Computed values

A pair made of a substitutional Ta impurity at the Hf site and a substitutional La impurity at the Zr site in ordered Hf₀.₅Zr₀.₅O₂ (Pc) (polar orthorhombic phase, Hf and Zr in alternate (001) planes, charge +1, spin 1/2, about C1 symmetry, nucleus: Zr with 7 O at 2.02 to 2.27 Å, 2.12 Å from the atom with the most spin) was studied in r²SCAN on HSE06 geometries (remark: a lower, rearranged state exists), where its quadrupole interaction constant eQV_zz/h for zirconium-91 equals 40.2 MHz and its atomic spin population (Voronoi partitioning) equals -0.012 electrons.
A pair made of a substitutional Cl impurity at the O site and a substitutional Ca impurity at the Zr site in monoclinic zirconium(IV) oxide (charge 0, spin 1/2, on the O site with 3 Zr at a mean 2.09 Å, about C1 symmetry, nucleus: Zr with 6 O at 2.06 to 2.19 Å and 1 Cl at 2.48 Å, 4.42 Å from the atom with the most spin) was studied in PBEsol on HSE06 geometries (remark: this charge is never the stable one), where its quadrupole interaction constant eQV_zz/h for zirconium-91 equals -32.3 MHz and its atomic spin population (Voronoi partitioning) equals 0.003 electrons.